At the r2SCAN meta-GGA level, an O vacancy with 2 H atoms added near the interface between orthorhombic Hf0.5Zr0.5O2(100) and amorphous SiO2 (1.9 Å into the a-SiO2 from interface 1) (remark: one site in one model; the defect moves or rebonds away from this site; a nearby site is lower; a lower state of another sort isn't counted; the passivant doesn't stay bonded at the defect; not checked against measurements) shows a binding energy (positive if bound) relative to 2 separate atoms of interstitial H 2.8 Å into the amorphous SiO2 (Fermi level at the VBM of orthorhombic Hf0.5Zr0.5O2) of 0.44 eV.